First-principles data

Task: estimate the RPBE ΔSCF on r2SCAN+rVV10 geometries result for a surface Mo atom (bonded to 10 Mo, and to Cl and Ti of the adsorbate; level with the adsorbate-free surface's top heavy atom; one of 4 alike) beside reacted TiCl4 (split into Cl2Ti (on Mo) and 2 × Cl (on Mo)) on bare Mo(110) (coverage 0.89 per nm²) (remark: its lab check passed, but had no case like this; other products may be lower).
Answer: Mo 3d5/2 core-level binding energy relative to E$_{F}$ (calibrated against one experimental peak) 227.65 eV and ΔE$_{B}$(Mo 3d5/2) relative to the substrate line -0.25 eV